Within DFT-r2SCAN, TiRuAl2 (space group F-43m) is found to have a cell parameter a of 6.117 Å.
Lu4Sc2Zn5Si (space group Cm) was studied in DFT-r2SCAN, where its electronic density of states near the Fermi level (within about 0.4 eV) equals 0.589 states/eV per atom and its ΔH_mix relative to Sc6Zn5Si (Cmmm) and Lu6Zn5Si (Cmmm) equals 7.254 meV atom⁻¹.
Within DFT-r2SCAN, a neutral native calcium interstitial in CaC6 (space group P6_3/mmc) (supercell size: 42 atoms) (remark: doubtful: the cell, or its vacuum, may be too small for this result) is found to have a greatest distance moved by any host atom of 1.922 Å.
Within DFT-HSE06, a (110) film of Ca2Pd2In3 (about 8 Å thick (on the ordered crystal's own axes), with Li for the outermost Ca) is found to have a workfunction of 4.0 eV.
Within DFT-PBEsol, CoNi2Cu (space group P4/mmm) is found to have an elastic stiffness c12 of 88.71 GPa, an elastic stiffness c13 of 174.4 GPa, an elastic stiffness c33 of 292.5 GPa, an elastic stiffness c44 of 139.6 GPa, a largest local spin magnetic moment μ_spin of 1.711 μB and a Poisson's ratio (Voigt–Reuss–Hill average) of 0.296.
Within HSE12s, Zr3C2Si (space group P6_3/mmc) is found to have an electronic density of states near the Fermi level (within about 0.4 eV) of 0.253 states/eV per atom.
Within DFT-HSE06, ruthenium at the iron position (next to 4 B, 5 Co, 3 Fe and 3 Ni) in Fe3Co4NiB4 (space group Cm) (1 of 9 replaced) (remark: doubtful: the cell isn't fully relaxed) is found to have a ΔE_sub of 0.2 eV.
ordered Ta1.5Nb1.5In (space group I4mm) was studied in DFT-HSE06, where its calculated band gap equals 0.0 eV.